| Formula | Symmetry | Case | Theory | Result |
|---|---|---|---|---|
| Cs2CaMgF6 | P63/mmc | - | r2SCAN0 | average volume per atom 17 A^3/atom |
| LaPd2Al2 | P4/nmm | - | r2SCAN meta-GGA | average volume per atom 20 A^3/atom |
| cubic Li2MnIn | Fm-3m, #225 | - | r2SCAN meta-GGA | average volume per atom 17 A^3/atom |
| orthorhombic Ba2ZnF6 | Cmce, #64 | - | r2SCAN meta-GGA | bulk elastic modulus 70 GPa |
| hexagonal YbAuSi | P63/mmc, #194 | - | r2SCAN meta-GGA | modulus of rigidity (G) 40 GPa; Young's modulus 103 GPa |
| CsFe2Zn2As3 | P4mm | - | GGA-PBE | average volume per atom 22 A^3/atom |
| BaSr3MgSe5 | R3m | - | r2SCAN meta-GGA | magnetization M 0.0 μB per atom |
| rhombohedral YInTe2 | R-3m, #166 | - | GGA-PBE | E_f -1.0 eV per atom |
| tetragonal Ti2Ni2InSb | P-4m2, #115 | - | GGA-PBE | average volume per atom 18 A^3/atom |
| cubic Co3PtN | Pm-3m, #221 | - | r2SCAN meta-GGA | energetic preference for ferromagnetism over the lowest-lying alternative ordering 81 meV per magnetic atom |
| rhombohedral La2NbReN6 | R3, #146 | - | r2SCAN+rVV10 | D_calc 8.17 g/cm^3; cohesive energy Ec 6.43 eV per atom |
| orthorhombic Li7Au2As3 | Imm2, #44 | without spin polarization | r2SCAN meta-GGA | D_calc 6.19 g/cm^3; cohesive energy Ec 2.85 eV per atom; total density of states (TDOS) at EF 0.001 per eV per atom |